crystal	symmetry	case	method	remark	result
DyCd	Pm-3m	-	DFT (r2SCAN)	-	total magnetic moment per atom 2.40 μ_B/atom
BaPb₇Si₄O₁₆	#6	-	DFT (r2SCAN)	-	average distance between each Ba atom and its closest neighbour 2.621 Å; average distance between each Pb atom and its closest neighbour 2.298 Å
RbMgMnCl₆	#5	-	DFT (r2SCAN)	doubtful	hole eff. mass (directional harmonic avg.) 9.130 m0
NiBi₂O₆	#58	neutral missing O atom (v_{O}) (site 1 of 2), 36-atom simulation cell, with respect to the elemental phases	DFT (r2SCAN)	-	defect formation enthalpy ΔHf 1.09 eV
Hf₂TaNb₃N₆	#156	neutral missing Nb atom (v_{Nb}) (site 1 of 3), 48-atom simulation cell, with respect to the elemental phases	PET-MAD-S 1.6 (machine-learned potential)	-	defect formation enthalpy ΔHf 2.62 eV
Zn₂SiO₄	#122	substitutional Be impurity at the Zn site (Be_{Zn}), site fraction 1/8	r2SCAN+D3(BJ)	-	substitution energy -2.14 eV
Ca₄MgAg₃	#123	substitutional Li impurity at the Ag site (Li_{Ag}) (site 2 of 3), site fraction 1/12	vdW-DF2	doubtful: it includes the strain energy of another functional's geometry	substitution energy 0.76 eV
Co₄InO₈	#216	(001) surface, 4.1-Å-thick slab	LDA+U	-	DOS within ~0.2 eV of EF 0.425 states/eV per atom; degree of spin polarisation around EF 99.56 %; maximum spin magnetic moment on a single atom 1.610 Bohr magnetons
Mg₂CoWO₆	#146	neutral interstitial Li atom (Liᵢ), 40 atoms per supercell	revTPSS	-	total spin moment ms of the cell 11 Bohr magnetons; maximum spin magnetic moment on a single atom 2.475 Bohr magnetons
InGaSe₃	#36	2D form, 1-layer	N12	-	ionisation energy 5.84 eV
A15 Nb₃Au	-	substitutional Ca impurity at the Au site (Ca_{Au}), site fraction 1/8	DFT (r2SCAN)	-	substitution energy 3.60 eV
Pt2Cu	-	(0001) film, about 13 Å thick, with Pd for the outermost Pt	DFT-PBEsol	-	mean nearest-neighbour (NN) spacing 2.606 Å; thickness between the outermost atoms 10.73 Å; nearest-neighbor distance between a substituted site and the rest of the film 2.597 Å
LaRhGe	I41md	(110) surface, 6.1 Å film	HISS+SOC	-	calculated band gap 0.00 eV
palmierite-type Sr₃V₂O₈	-	substitutional As impurity at the O site (As_{O}) (2-fold site), site fraction 1/16	DFT (r2SCAN)	doubtful: the cell's symmetry or starting geometry may have kept it from a lower structure	mean shortest interatomic distance from the doping site 2.282 Å
SrCo₂Zn₃	#191	neutral missing Sr atom (v_{Sr}), 36 atoms per supercell	vdW-DF2	doubtful: the moment doesn't fit the electron count, so bands are partly filled on this k-mesh	calculated energy of the lowest unoccupied state relative to the highest occupied state 0.000 eV
HfSn₃S₇Te	#156	substitutional In impurity at the Hf site (In_{Hf}), site fraction 1/4	DFT (r2SCAN)	doubtful: it includes the strain energy of another functional's geometry	substitution energy 4.49 eV
α-AgGaO₂	#166	substitutional Br impurity at the O site (Br_{O}), Br doping level: 12.5%	DFT (r2SCAN)	-	unit-cell parameter a 3.027 Å; cell length c 20.73 Å; average distance from the dopant site to its 4 nearest neighbors 2.458 Å; relative change in volume per atom 13.88 %
Zr5TaZn4	P4/mmm	(110) surface, 4.7 Å film	hybrid DFT (HSE06)	doubtful	DOS within ~0.2 eV of EF 0.844 states/eV per atom
OsTlO₃	#148	-	DFT-PBEsol	-	K0 37 GPa
SrSi2-type BaSi₂	-	substitutional Sr impurity at the Ba site (Sr_{Ba}), site fraction 1/16	PET-OMat-S+D3(BJ) (machine-learned potential)	-	substitution energy -0.09 eV
Y₃Rh₂AgIn₃	#189	-	PET-OMAD-S (machine-learned potential)	-	C44 47.56 GPa; ν (Hill average) 0.347
CoO₈Cl₂	-	2D form	PBEsol+U	-	maximum spin magnetic moment on a single atom 2.763 Bohr magnetons
geikielite (MgTiO₃)	-	substitutional Br impurity at the O site (Br_{O}), site fraction 1/24	EV93	-	total spin moment ms of the cell 0.998 Bohr magnetons; maximum spin magnetic moment on a single atom 0.458 Bohr magnetons
Ti2CoPd	P4/mmm	-	MACE-MPA-0 (machine-learned potential)	-	modulus of rigidity (Hill average) 37.27 GPa; Hill-averaged Young's modulus 102.2 GPa; C11 178.6 GPa; C12 84.31 GPa; C13 119.6 GPa; C33 217.4 GPa
HgSbTeI	Cm	(010) surface, 8.5 Å film	DFT (r2SCAN)	-	ionisation energy 5.24 eV
ordered Cd₀.₅Hg₀.₅Te	#6	substitutional In impurity at the Hg site (In_{Hg}) (site 1 of 3), site fraction 1/6	DFT-PBEsol	doubtful	substitution energy 0.14 eV
ordered YTe₀.₅S₀.₅	#160	(112̄0) surface, 9.9-Å-thick slab	WC	-	electron work function 3.24 eV
LuIrSn	#189	(101̄0) surface, 19.3-Å-thick slab	PET-OMAD-S (machine-learned potential)	-	surface energy per unit area 1.56 J/m^2
MgCdSSe	#31	(110) surface, 10.8-Å-thick slab	r2SCAN+D3(BJ)	-	surface energy per unit area 0.57 J/m^2
La₂NiRuO₆	#14	(010) surface, 8.5-Å-thick slab	DFT (r2SCAN)	-	mean nearest-neighbour (NN) spacing 2.040 Å; film thickness measured between the outermost atomic centers 7.642 Å; shortest nearest-neighbor distance 1.871 Å
Cs₂RhF₄Cl₂	#139	(100) surface, 6.9-Å-thick slab	WC	-	electron affinity 5.71 eV
CuCdAlTe₃	#8	substitutional Hg impurity at the Cu site (Hg_{Cu}), site fraction 1/6	DFT (r2SCAN)	-	unit-cell parameter a 14.59 Å; lattice constant b 4.466 Å; cell length c 6.240 Å; average distance from the dopant site to its 4 nearest neighbors 2.853 Å; relative change in volume per atom 2.561 %